Computed values

* tetragonal Al₈Mn₄Ce (I4/mmm): r2SCAN net moment 0.00 μB/atom
* TaV2C (P4/nmm): r2SCAN net moment 0.00 μB/atom
* Sb4Se3 (R-3m): r²SCAN+rVV10 net moment 0.00 μB/atom
* hexagonal Rh₃Ni₂Hf₃B (P6̄2m): r2SCAN net moment 0.00 μB/atom
* tetragonal Ni₂MgSi₂ (I4/mmm): r2SCAN net moment 0.00 μB/atom
* monoclinic ReAu₄SrBa₈O₁₆ (Pm): r2SCAN (remark: the magnetic order is undecided) net moment 0.03 μB/atom
* guanajuatite (Bi₂Se₃): r²SCAN+D4 net moment 0.00 μB/atom
* chalcopyrite InLiSe₂: r2SCAN net moment 0.00 μB/atom
* monoclinic WRb₂O₄ (C2/m): r2SCAN net moment 0.00 μB/atom
* monoclinic MgSr₃Si₂O₈ (C2/c): r2SCAN net moment 0.00 μB/atom
* Cu16Zn8Sn7RuSe24S8 (P1): r2SCAN net moment 0.00 μB/atom
* monoclinic Nb₂SrO₆ (C2/c): HSE06 net moment 0.00 μB/atom
* Ca3Pd2Zn9 (Immm): r2SCAN net moment 0.00 μB/atom
* orthorhombic HgCu₂SiS₄ (Pmn2₁): HSE06+D3 net moment 0.00 μB/atom
* rhombohedral CaZrMoP₃O₁₂ (R3c): r²SCAN+U net moment 0.00 μB/atom
* orthorhombic Zn₂Au₄Dy₃ (Pnma): r²SCAN+rVV10 (remark: 4f moments left out) net moment 0.00 μB/atom
* PrMoO4 (C2/c): r2SCAN (remark: 4f moments left out; the magnetic order is undecided) net moment 0.00 μB/atom
* B2 AuLi: r2SCAN net moment 0.00 μB/atom
* hexagonal Ni₅SiP (P6₃cm): r2SCAN net moment 0.00 μB/atom
* tetragonal Au₄CuMg₃ (P4/mmm): r2SCAN net moment 0.00 μB/atom
* orthorhombic GaTb₂Te (Cmcm): r2SCAN (remark: 4f moments left out) net moment 0.00 μB/atom
* monoclinic Mg₄Cu₈Ge₄Te₁₅Cl (Cm): HSEsol (remark: the magnetic order is undecided) net moment 0.03 μB/atom
* orthorhombic PdPr₅Sb₂ (Pnma): r²SCAN+rVV10 (remark: 4f moments left out; the magnetic order is undecided) net moment 0.09 μB/atom
* cubic InNi₄Zr (F4̄3m): r2SCAN (remark: the magnetic order is undecided) net moment 0.04 μB/atom